Computed values

Calculations on the reaction 2 Ti(N(CH3)2)2Cl2(g) + 4 SiH2I2(g) → TiSi2(s) + TiCl4(g) + 2 SiI4(g) + 4 CH3NCH2(g) + 6 H2(g) with r²SCAN+rVV10//rev-vdW-DF2 (remark: this method missed its lab check, putting depositions too far uphill) yield a reaction energy without zero-point or thermal corrections of 6.36 eV, a ΔG at 200 °C with each gas at 1 bar of 1.69 eV, a ΔG at 300 °C with each gas at 1 bar of 0.89 eV and a ΔG at 400 °C with each gas at 1 bar of 0.08 eV.